DFT results

Calculations on MgZnSi2As4 in I-4, no. 82 (-2.4% [110] uniaxial strain) with r2SCAN meta-GGA yield a harmonic mean of the directional hole effective masses of 0.237 m0, a strain-induced change in total energy of 4.123 meV/atom and an applied uniaxial stress (σ > 0 for tension) of -2.463 GPa.

With GGA-PBEsol, we obtain for In2Al5As7 in I-4m2, no. 119 (+3% (110) biaxial strain) a harmonic mean of the directional hole effective masses of 0.135 m0, a strain-induced change in total energy of 12.29 meV/atom and a mean in-plane normal stress in the tension-positive convention of 2.622 GPa.

With r2SCAN meta-GGA, we obtain for K2AgSbBr6 in Fm-3m a harmonic mean of the directional hole effective masses of 0.331 m0.

With GGA-PBE, we obtain for Li3SrAlTe4 in P-43m, no. 215 a harmonic mean of the directional hole effective masses of 0.826 m0.

With GGA-PBEsol, we obtain for ordered Ti0.5Zr0.5O2 in R-3m, no. 166 (under an applied pressure of 9 GPa) a harmonic mean of the directional hole effective masses of 0.638 m0.

With r2SCAN meta-GGA, we obtain for ScAlNb2O8 in C222, no. 21 (+3.6% (010) biaxial strain) (remark: doubtful) a harmonic mean of the directional hole effective masses of 3.167 m0 and a strain-induced change in total energy of 30.63 meV/atom.

With GGA-PBEsol, we obtain for InGa2Al3P6 in Cm, no. 8 (-0.8% [001] uniaxial strain) a harmonic mean of the directional hole effective masses of 0.278 m0, a strain-induced change in total energy of 0.359 meV/atom and an applied uniaxial stress (σ > 0 for tension) of -0.642 GPa.

Calculations on wurtzite CdTe in P63mc (-3% biaxial strain in the (0001) plane, other dimensions held) with DFT-LDA yield a harmonic mean of the directional hole effective masses of 0.179 m0, a strain-induced change in total energy of 20.98 meV/atom and a mean in-plane normal stress in the tension-positive convention of -3.587 GPa. As measured, unstrained CdTe (zincblende, F-43m) has a hole mass of 0.66 m_e.

Calculations on CaPbTe2 in P4/mmm, no. 123 ((001) in-plane biaxial strain of +2.4%, no out-of-plane cell relaxation) with optB88-vdW yield a harmonic mean of the directional hole effective masses of 0.189 m0, a strain-induced change in total energy of 11.99 meV/atom and a mean in-plane normal stress in the tension-positive convention of 2.166 GPa.

With GGA-PBEsol, we obtain for Mg2CdZn3Se6 in P3m1, no. 156 a harmonic mean of the directional hole effective masses of 0.381 m0.

With GGA-PBEsol, we obtain for paraelectric LiNbO3 in R-3c (at 16 GPa) a harmonic mean of the directional hole effective masses of 0.751 m0.

With GGA-PBEsol, we obtain for HgHF in F-43m, no. 216 a harmonic mean of the directional hole effective masses of 0.786 m0.

With RPBE, we obtain for ordered Hf0.5Ti0.5O2 in I-4m2, no. 119 (+1% (110) biaxial strain) (remark: doubtful) a harmonic mean of the directional hole effective masses of 2.908 m0.

With GGA-PBEsol, we obtain for Ti2SiO6 in C2, no. 5 (-2% [001] uniaxial strain) (remark: doubtful) a harmonic mean of the directional hole effective masses of 2.132 m0.

With PBE+D3(BJ), we obtain for WMoS3Se in P3m1, no. 156 (+2.4% (0001) biaxial strain) a harmonic mean of the directional hole effective masses of 0.633 m0, a strain-induced change in total energy of 16.35 meV/atom and a mean in-plane normal stress in the tension-positive convention of 6.073 GPa.

Calculations on AlB3N4 in P-4m2, no. 115 (+3% (110) biaxial strain) with GFN1-xTB (tight binding) yield a harmonic mean of the directional hole effective masses of 1.385 m0, a strain-induced change in total energy of 20.79 meV/atom and a mean in-plane normal stress in the tension-positive convention of 14.82 GPa.